Computed values

Compound  Symmetry  Case  Theory  Remark  Result  measured
InAlPSb  R3m  -2% (0001) biaxial strain  DFT (PBEsol)  without LO-TO splitting  highest zone-center phonon frequency 416 cm⁻¹  -
Li₂NaSb  Fm-3m  at the lattice parameters of Li₂NaBi  SCAN  doubtful; without LO-TO splitting  highest zone-center phonon frequency 323 cm⁻¹  -
Zn₃TeO₆  R3  -1.2% (0001) biaxial strain  SevenNet-l3i5 (machine-learned potential)  -  energy relative to the unstrained cell 3.126 meV/atom; mean in-plane stress, positive in tension -3.743 GPa  -
15R-ZnS  R3m  +2.25% shear strain between [11-20] and [1-100]  DFT (PBE)  -  calculated smallest direct gap 2.167 eV  unstrained ZnS (β, F-43m): band gap = 3.54 eV (300 K)
Al₂B₄N₅P  P-3m1  -  PET-OMAD-S (machine-learned potential)  doubtful: it includes the strain energy of another functional's geometry  formation energy -0.3 eV per atom  -
Ti₃VO₈  Immm  uniaxial strain ε = +1% along [010]  CHGNet 0.3.0 (machine-learned potential)  -  volume 11 Å³ per atom  -
GaAlSb2  Cm  Cm order with 39% unlike pairs  HSE06@PBE  -  calculated band gap 1.1 eV  -
AuSn₈Sb  C222  -0.75% (010) biaxial strain  vdW-DF-cx  -  density of states within about 0.2 eV of the Fermi level 0.461 states/eV per atom  -
cubic CsPbBr₃  Pm-3m  -  GLLB-SC  -  calculated band gap 2.7 eV  -
HgZnSe₂  R-3m  -  r2SCAN meta-GGA  -  density of states within about 0.2 eV of the Fermi level 0.341 states/eV per atom  -
wolframite-type MgWO4  P2/c  -3% biaxial strain in the (010) plane  r2SCAN meta-GGA  -  longest distance from O to its first shell of neighbours 2.134 Å; strain normal to the (010) plane 2.763 %  -
MoN  P63/mmc  -  DFT-LDA  -  density of states within about 0.2 eV of the Fermi level 0.372 states/eV per atom  -